DFT results

Q: What does r2SCAN give for MgZn2Cr3O8 (R-3m)?
A: The average chromium spin moment with its induced spin polarisation included is 2.66 μ_B.